DFT results

We ran r2SCAN on rhombohedral YHfN2 (No. 166) and found that its volume is 13 Å³/atom. We ran r2SCAN on orthorhombic ScAl (No. 63) and found that its shear modulus is 54 GPa and its Young's modulus is 131 GPa. We ran r2SCAN+rVV10 on Mg3Sb2 (P-3m1) and found that its energy of formation is -0.5 eV/atom. Experiment gives it a formation enthalpy of -313 kJ/mol (trigonal, 298 K). We ran r2SCAN+rVV10 on trigonal Mg2Al2Se3S2 (No. 164) and found that its energy of formation is -1.3 eV/atom. When tetragonal CrAu4 (No. 87) is calculated with r2SCAN, the net moment is 0.0 μB/atom. We ran PBEsol on hexagonal CaAl2P2 (No. 194) and found that its net moment is 0.0 μB/atom. We ran r2SCAN on LiCuMnTe2 (Fdd2) and found that its volume is 24 Å³/atom. We ran PBE on trigonal KNiIO6 (No. 149) and found that its net moment is 0.0 μB/atom. We ran HSE06 on perovskite RbMnF3 and found that its largest atomic moment is 4.28 μB, its magnetisation is 0.00 T and its lead of parallel spins over the best other order is -30 meV per magnetic atom. We ran r2SCAN on Gd2BrCl3 (P3m1) and found that its calculated least direct gap is 1.41 eV. When tetragonal Ba2AcBiO6 (No. 87) is calculated with HSE06, the volume is 18 Å³/atom. We ran PBE on Cs2Se (Fm-3m) and found that its energy of formation is -1.1 eV/atom. We ran r2SCAN+rVV10 on monoclinic FeTaO4 (No. 14) and found that its net moment is 0.0 μB/atom. We ran r2SCAN on MnCoGe (P4/nmm) and found that its density is 7.57 g/cm³, its cohesive energy is 3.97 eV/atom and its states at Fermi level is 0.555 per eV per atom. When tetragonal MgMn3Fe8O16 (No. 115) is calculated with r2SCAN+U, the net moment is 0.9 μB/atom. When Nd5As2Te (I4/mcm) is calculated with PBE, the volume is 28 Å³/atom. We ran r2SCAN on ZrNiSn half-Heusler and found that its density is 7.81 g/cm³ and its cohesive energy is 5.29 eV/atom. Experimentally, it has a density of 7.81 g/cm³ (MgAgAs type, X-ray density, X-ray powder diffraction). When rhombohedral Sr2Au3Cd14 (No. 166) is calculated with r2SCAN, the net moment is 0.0 μB/atom. We ran r2SCAN+rVV10 on beta-V2N (P-31m) and found that its volume is 10 Å³/atom. When orthorhombic La2CuAuSe4 (No. 28) is calculated with r2SCAN+rVV10, the volume is 24 Å³/atom. When hexagonal LaRhSn (No. 189) is calculated with r2SCAN, the volume is 23 Å³/atom. We ran r2SCAN on hexagonal YAu2Ga3 (No. 191) and found that its energy of formation is -0.5 eV/atom. When ZnNi4O5 (C2/m) is calculated with G0W0@r2SCAN, the least direct gap within one spin by G0W0 from r2SCAN is 3.44 eV, the splitting of the conduction edge between the spins by G0W0 from r2SCAN is 0.00 eV, the band gap by G0W0 from r2SCAN is 3.35 eV and the splitting of the valence edge between the spins by G0W0 from r2SCAN is 0.00 eV. We ran PBEsol on cubic Ti3Fe3N (No. 227) (remark: the magnetic order is undecided) and found that its largest atomic moment is 0.71 μB, its magnetisation is 0.16 T, its size of the spin polarisation at Fermi level is 54 % and its lead of parallel spins over the best other order is 3 meV per magnetic atom.